Formula; Space group; lab value; Theory; Remark; Formation energy [eV per atom]
PbBiSbTe4; I-4m2; -; rSCAN; doubtful: it includes the strain energy of another functional's geometry; -0.15
C15 MgZn2; Fd-3m; MgZn2 (MgZn2 type (C14), P63/mmc): formation enthalpy -32.7 kJ/mol, or -0.113 eV/atom (298 K); GGA-PBEsol; -; -0.13
ordered IrGe0.25Si0.75; Pm, no. 6; -; GGA-PBEsol; -; -0.63
PdNiGeSi; Pmn21, no. 31; -; PW91; doubtful: it includes the strain energy of another functional's geometry; -0.39